Simulation summary

Crystal	Case	Method	Remark	Largest deviation of O from its ideal lattice site [Å]
CaTiO3 perovskite with 2 Na on Ca sites and 1 oxygen vacancy per 8 f.u.	lowest arrangement found, stress-free, space group P1	r²SCAN+rVV10	not checked against measurements	0.69